Computed values

The (0001) surface plane of TaRh3 in P63/mmc (11.0 Å thick film) was studied in GGA-PBEsol, where its surface energy γ equals 2.70 J/m^2.
The V_Sr× defect (next to 4 Au and 8 P) in SrAuP in Pmmm (relative to the pure elements, supercell of 24 atoms) was studied in GGA-PBEsol, where its formation energy E_f equals 3.46 eV.
Within HSE06 hybrid DFT, Zn2MgCdS3Se in Pm is found to have a mixing enthalpy with respect to Pmm2 Zn2Cd2S3Se and Pmm2 Zn2Mg2S3Se of 0.155 meV atom⁻¹.
Within r2SCAN meta-GGA, a (10-10) film of CsVMo2O8 (about 15 Å thick, with W for the outermost Mo) is found to have a net spin moment of 0.17 Bohr magnetons per atom.
ordered SbSe0.5S1.5 in Cm was studied in HSE06+D3, where its atomic volume equals 25.1 A^3/atom.
Within r2SCAN meta-GGA, the (11-20) surface plane of SrPdTe in P-6m2 (9.2 Å thick film) is found to have an E_vac − E_CBM of 3.01 eV.
Within rVV10, Ta5CdSe12 in Cm (middle dopant–dopant configuration) is found to have a near-Fermi-level density of states (DOS, window half-width ≈ 0.4 eV) of 0.533 states/eV per atom.
The (101) surface plane of Pt4Au in I4/m (10.0 Å thick film) was studied in rev-vdW-DF2, where its near-Fermi-level density of states (DOS, window half-width ≈ 0.2 eV) equals 1.553 states/eV per atom.
Within r²SCAN+D3(BJ), Cd2SnBr6 in C2/m is found to have an atomic volume of 30.9 A^3/atom.
ZnBi2F8 in C2/m was studied in PET-MAD-S 1.6 (machine-learned potential), where its lowest ω_opt(Γ) (< 0 if imaginary) equals 77.34 cm-1.
A slab cut parallel to the (001) plane of Nb2Cu (approx. thickness 9 Å, Cr instead of the outermost Nb) was studied in GGA-PBEsol, where its mean nearest-neighbour distance equals 2.580 Å, its thickness between the outermost atoms equals 6.536 Å and its shortest interatomic distance between a substituted site and the remainder of the film equals 2.582 Å.
GaBP2 in P3m1 was studied in PET-OMat-S+D3(BJ) (machine-learned potential), where its stiffness matrix element C44 equals 57.05 GPa, its ν_H equals 0.235, its empirical Vickers hardness estimate equals 10.72 GPa, its longitudinal sound velocity v_l (polycrystalline) equals 7.332 km s⁻¹, its polycrystalline shear wave velocity equals 4.315 km s⁻¹ and its θ_D^el equals 570.9 K.
Ta3S2 in I4/mmm was studied in r²SCAN+rVV10, where its near-Fermi-level density of states (DOS, window half-width ≈ 0.4 eV) equals 0.470 states/eV per atom.
The V_Ti× defect (12-fold site) in Ti4N in Pm-3m (N-rich case, periodic cell with 35 atoms) was studied in r2SCAN meta-GGA, where its formation energy E_f equals 1.29 eV.
Within r2SCAN meta-GGA, W substituting for Mo in TaVMoRu in P4mm (1 in 8) is found to have a near-Fermi-level density of states (DOS, window half-width ≈ 0.4 eV) of 0.533 states/eV per atom.
The V_Cu× defect (next to 4 Cu, 1 Ge and 7 Zn) in Cu6Zn5Ge in P2/m (relative to the pure elements, supercell of 24 atoms) was studied in HSE06 hybrid DFT (remark: doubtful: it includes the strain energy of another functional's geometry), where its formation energy E_f equals 0.44 eV.
Within DFT-LDA, the (11-20) surface plane of SrAuAg in P-6m2 (7.1 Å thick film) (remark: doubtful) is found to have an electron work function of 3.38 eV.
The (101) surface plane of Pt2Ni5 in I4/mmm (7.9 Å thick film) was studied in MEAM (force field), where its surface energy γ equals 1.72 J/m^2.
Within optB88-vdW, the (010) surface plane of SrO3 in Aea2 (12.9 Å thick film) is found to have a calculated smallest valence-to-conduction band gap at the same k-point of 2.600 eV.
The v_Pd× defect in VPd2Au2 in I4/mmm (simulation box of 25 atoms) was studied in HSE06 hybrid DFT, where its near-Fermi-level density of states (DOS, window half-width ≈ 0.4 eV) equals 0.480 states/eV per atom.
Within r2SCAN meta-GGA, CsRb2TcO4 in I-42m is found to have an atomic volume of 21.7 A^3/atom.
La2PSe in C2/c was studied in r2SCAN meta-GGA, where its mean interatomic distance between phosphorus and its 6 nearest neighbouring atoms equals 2.992 Å.
The (101) surface plane of tetragonal tungstic oxide in P4/ncc (6.6 Å thick film) was studied in GGA-PBEsol, where its surface energy γ equals 0.78 J/m^2.
A 2D sheet of In3GaSe3S in Pmc21 (2 monolayers) was studied in r²SCAN+D4 (remark: doubtful), where its E_vac − E_CBM equals 4.45 eV.